* Nb2WB6 (R-3m, rhombohedral): r²SCAN density of electronic states g(E) within roughly 0.4 eV on either side of the Fermi level 0.364 states/eV per atom, energy relative to the composition-weighted average of NbB2 and WB2 in their P6/mmm forms -7.318 meV/atom
* Pt14BiSi20 (P1, triclinic), dopants close together: HSE density of electronic states g(E) within roughly 0.4 eV on either side of the Fermi level 0.220 states/eV per atom
* Mg3Zn4O7 (Imm2, orthorhombic), calcium at the magnesium position (CaMg) (site 2 of 2), 1 of 6 replaced: GGA-PBEsol ΔE_sub -0.18 eV
* In3LaY2Ga3 (Amm2, orthorhombic): HSE (remark: doubtful: it includes the strain energy of another functional's geometry) formation energy -0.62 eV atom⁻¹
* Zr3Fe2Au (P4/mmm): MACE-MPA-0 (machine-learned potential) formation energy -0.29 eV atom⁻¹
* SrY2F8 (C2, monoclinic): r2SCAN+SOC (remark: doubtful: it includes the strain energy of another functional's geometry) formation energy -4.38 eV atom⁻¹
* Y6RuSb2(10-10) surface (P-62m, hexagonal), 21.1-Å-thick slab: GGA-PBEsol work function Φ 3.09 eV
* La2InGe (Amm2), (110) surface, 9.4 Å film: HISS calculated Eg 0.00 eV
* Mn3Pt (Pm-3m, cubic), rhenium at the manganese position (ReMn), 1 of 24 replaced: r²SCAN (remark: doubtful: the cells may be in different spin or electronic states, so their differences needn't come from the stated change) total magnetic moment per cell 77.64 Bohr magnetons
* MgCd2ZnO4 (Cmmm, orthorhombic): MACE-MPA-0 (machine-learned potential) Hill shear modulus 42.15 GPa, Hill-averaged Young's modulus 112.5 GPa, Poisson's ratio from the Hill-averaged bulk and shear moduli 0.334, longitudinal wave velocity of the polycrystalline aggregate 5.139 km/s, aggregate shear-wave velocity VS 2.564 km/s, Debye temperature (elastic) 371.5 K
* Ca6CuPd2Au3 (Cmmm, orthorhombic): r²SCAN mass per unit volume 6.782 g/cm³, mean nearest-neighbour distance 3.072 Å, lattice parameter along the a axis 5.037 Å, lattice parameter b 15.14 Å, unit-cell parameter c 7.113 Å, average distance d_avg from Pd to the 8 nearest atoms 3.065 Å
* Pd2NiF8(100) surface (C2/m, monoclinic), 13.4-Å-thick slab: HSE (remark: not the ground state) calculated Eg 0.00 eV
* InGaSSe (P2/m, monoclinic): GGA-PBEsol me* 0.27 m₀
* LaAuCu4 (F-43m, cubic), neutral copper-on-gold antisite defect (CuAu), 24-atom cell, chemical potentials of the pure elements: HSE (remark: doubtful: it includes the strain energy of another functional's geometry) ΔEf 0.98 eV
* SrAl2S2Se2 (Cccm, orthorhombic): PET-OMAD-S+D3(BJ) (machine-learned potential) Debye temperature (elastic) 303.8 K
* Ga3AlAs4 (P21, monoclinic), neutral gallium self-interstitial (Ga_i), 64-atom cell, chemical potentials of the pure elements: AM05 (remark: doubtful: it includes the strain energy of another functional's geometry) ΔEf 2.16 eV
* InBi (P4/nmm), (101) surface, 6.9 Å film: HSE12+SOC calculated Eg 0.00 eV
* HfTaS2Se2 (Cm, monoclinic): rVV10 formation energy -1.18 eV atom⁻¹
* Bi3Te2Se2 (C2/m, monoclinic): GGA-PBEsol K0 31 GPa
* SrPdF6 (R-3, rhombohedral), neutral missing strontium atom (VSr), 32-atom cell, chemical potentials of the pure elements: WC (remark: doubtful: it includes the strain energy of another functional's geometry) ΔEf 12.90 eV
* Cd5ZnS5Te (P3m1, trigonal), silver at the cadmium position (AgCd) (site 3 of 5), 1 of 20 replaced: SCAN0 calculated largest spacing between adjacent energy levels near the Fermi level 1.385 eV, calculated highest occupied to lowest unoccupied eigenvalue gap 0.000 eV
* HfZrS3Te (P2/m, monoclinic), scandium at the hafnium position (ScHf) (4-fold site), 1 of 4 replaced: HSE06+D3(BJ) calculated highest occupied to lowest unoccupied eigenvalue gap 0.000 eV
* YbCrO3 orthochromite, neutral interstitial lithium (Li_i), 40-atom supercell: r²SCAN (remark: 4f levels left out; 4f moments left out) total magnetic moment per cell 25 Bohr magnetons, maximum spin magnetic moment on a single atom 2.950 Bohr magnetons
* Te2As2Se (R-3m, rhombohedral): LAK me* 0.11 m₀